DFT results

crystal & symmetry & system & functional & remark & quadrupole coupling eQVzz/h of ²⁷Al [MHz] & net spin on the atom (in its Voronoi cell) [electrons] \\
\hline
α-Al2O3 & R-3c & interstitial Rh, charge +2, spin 1/2, about Ci symmetry, nucleus: Al with 6 O at 1.80 to 2.09 Å and 1 Rh at 2.27 Å, 2.27 Å from the atom with the most spin, mean of 2 alike & DD-PBE0 on HSE06 geometries & - & -2.97 & -0.005 \\
AlN (aluminium nitride) & - & As_Al defect, charge +1, spin 1/2, about Cs symmetry, nucleus: Al with 4 N at 1.88 to 1.90 Å, 8.01 Å from the atom with the most spin, mean of 2 alike & DD-PBE0 on HSE06 geometries & this charge is never the stable one & 1.76 & 0.002 \\